DFT results

Task: estimate the r²SCAN+rVV10 result for the reaction SnH4(g) → SnH3* + H* (dissociative adsorption) at two neighbouring atoms of a step's edge (bare Si and bare Si) on otherwise H-covered Si(001)-2×1 with unrebonded SB steps (4.73 nm² cell) (remark: this method missed its lab check on barriers; a barrierless path may exist; a spin crossing wasn't calculated; its electronic state is in doubt).
Answer: activation barrier (from the adsorbed state) 0.03 eV, transition-state energy (relative to the separated reactants) -0.22 eV, reverse barrier 2.39 eV and overall barrier (largest rise from any state to a later one) 0.03 eV

Task: estimate the rev-vdW-DF2//r²SCAN+rVV10 result for the reaction GeCl4 → GeCl3* + Cl* (opening one of the surface's Si-O bonds) on dried amorphous SiO2 surface exposing strained Si sites (free OH density 1.4 nm⁻²) (1.45 nm² surface unit cell) (remark: r2SCAN+rVV10 missed its lab check on barriers; one patch of a glass that a learned potential made; the slab has a lower form).
Answer: activation barrier (from the adsorbed state) 0.48 eV and transition-state energy (relative to the separated reactants) -0.01 eV